1. Mo4S3Te4Se (Pm): rev-vdW-DF2 harmonic average of the effective mass of holes over crystal directions 1.630 mₑ, enthalpy of mixing ΔH_mix from the Pm end members Mo4S3Te5 and Mo4S3Se5 10.28 meV/atom
2. MoSeTe (P-3m1), 2D slab, 1 monolayer: GLLB-SC harmonic average of the effective mass of holes over crystal directions 0.862 mₑ
3. LiAgS (I4/mmm): r²SCAN harmonic average of the effective mass of holes over crystal directions 1.215 mₑ, C11 48.17 GPa, C12 48.41 GPa, C13 16.94 GPa, C33 52.36 GPa, C44 0.04 GPa
4. SnSiGe2O8 (Imm2): TPSS harmonic average of the effective mass of holes over crystal directions 1.334 mₑ, enthalpy of mixing ΔH_mix from the I41md end members SiGeO4 and SnGeO4 37.96 meV/atom